- Ti<sub>2</sub>ZrO<sub>6</sub> [Immm]: DFT-PBEsol E<sub>form</sub> -3.09 eV/atom
- rutile-type magnesium dihydride: DFT-r2SCAN calculated min. direct gap 5.258 eV
- ordered Sn<sub>0.5</sub>Si<sub>0.5</sub>C [P3m1]: DFT-r2SCAN mass density 5.031 g/cm3, nearest-neighbor distance averaged over all atoms 1.937 Å, lattice parameter a 3.389 Å, lattice parameter c 17.00 Å, average Sn-site bond length (first coordination sphere) 2.531 Å
- CdSnS3 [R-3]: PBE+D3(BJ) E<sub>form</sub> -0.57 eV/atom
- Sn2Ta2O7 [Fd-3m]: PBE0@PBE calculated VBM–CBM gap 3.36 eV
- Sb<sub>6</sub>S<sub>2</sub>Se<sub>3</sub>Te<sub>4</sub> [Cm]: PET-OMat-S+D3(BJ) (machine-learned potential) shear modulus (VRH average) 16.78 GPa, aggregate Young's modulus Y (VRH) 42.73 GPa
- YInTe2Cl2, sheet, +2.4% biaxial strain in its plane: revPBE hole conductivity effective mass (directional harmonic mean) 0.793 m_e
- Ga<sub>6</sub>Se<sub>5</sub>S [Cm]: rev-vdW-DF2 electron effective mass m* 0.11 m_e
- BaMnAsCl [Cm]: rev-vdW-DF2 largest atomic spin magnetic moment 4.010 Bohr magnetons
- HfNbN2 [P-6m2]: LDA+SOC calculated VBM–CBM gap 0.00 eV
- Al2Se3 [R3]: DFT-PBEsol (remark: doubtful) hole conductivity effective mass (directional harmonic mean) 1.124 m_e
- Fe7Ni [C2/m], +0.8% uniaxial strain along [100]: EAM (force field) strain energy E<sub>s</sub> 0.767 meV per atom, tension-positive uniaxial stress 2.634 GPa
- Al2TeSe [R3m]: r²SCAN+rVV10 hole conductivity effective mass (directional harmonic mean) 0.417 m_e
- ordered Ba<sub>0.5</sub>Sr<sub>0.5</sub>Hf<sub>0.5</sub>Ti<sub>0.5</sub>O<sub>3</sub> [Pmmm], -1% [001] uniaxial strain: PBE+U strain energy E<sub>s</sub> 1.097 meV per atom, tension-positive uniaxial stress -2.588 GPa
- K<sub>6</sub>IrCrF<sub>12</sub> [R-3m], 4 GPa: DFT (LDA) largest atomic spin magnetic moment 2.679 Bohr magnetons
- C [Fd-3m]: GFN1-xTB (tight binding) incompressibility 530 GPa; vs experiment: bulk modulus = 444.8 GPa (diamond, from elastic moduli)
- yttrium lutetium aluminum oxide YLuAl2O6 [P-3m1, #164]: HSE06@PBE calculated min. direct gap 5.687 eV
- ordered W<sub>0.25</sub>Mo<sub>0.75</sub>S<sub>2</sub>, 2D slab, uniaxial strain ε<sub>xx</sub> = +3%, x ∥ shortest lattice vector: DFT-PBE hole conductivity effective mass (directional harmonic mean) 2.174 m_e
- ordered Ge<sub>0.5</sub>Si<sub>0.5</sub>O<sub>2</sub> [Cmmm], biaxially strained by +1.6% in the (001) plane, cell otherwise fixed: DFT-r2SCAN calculated VBM–CBM gap 3.50 eV
- CoNi [Pm-3m]: DFT (LDA) mean density of states in a window of roughly ±0.2 eV centred on E<sub>F</sub> 1.842 states/eV per atom, mean Fermi velocity ⟨v<sub>F</sub>⟩ 1.966 10⁵ m/s, spin polarisation of the electronic states near the Fermi level -81.82 %, largest atomic spin magnetic moment 1.596 Bohr magnetons; vs experiment: CoNi (Fm-3m): ordered moment = 1.8 μB (for Co, neutron diffraction)
- TiTaSnTe6 [P3m1], at 4 GPa: vdW-DF-C09 volume per atom 25.9 Å^3/atom
- La<sub>2</sub>NiSnO<sub>6</sub> [P2<sub>1</sub>/c], +0.5% equibiaxial strain in (001): MACE-MPA-0 (machine-learned potential) strain energy E<sub>s</sub> 0.428 meV per atom, average in-plane normal stress (+ tensile, − compressive) 1.029 GPa
- ordered CdS<sub>0.5</sub>Se<sub>0.5</sub> [I2<sub>1</sub>2<sub>1</sub>2<sub>1</sub>], -1% equibiaxial strain in (001): Stillinger-Weber (force field) volume per atom 25.9 Å^3/atom
- FeCo<sub>5</sub> [P-3m1]: DFT-PBE volume per atom 11.0 Å^3/atom